* ZnHg7Se2Te4S2 (P1): DFT-PBEsol ΔH_mix relative to Zn4SeTe2S (Cm) and Hg4SeTe2S (Cm) 5.770 meV per atom